crystal & space group & system & functional & remark & result \\
\hline
PtMn3S8 & R-3m, #166 & two-dimensional crystal, 1 layer thick & rVV10 & doubtful: the gap is so narrow that the bands may be inverted & orientationally averaged effective hole mass (harmonic average) 0.310 m0 \\
Zn4MgSe5 & I-4, #82 & - & BEEF-vdW & doubtful: it includes the strain energy of another functional's geometry & formation energy -0.8 eV per atom \\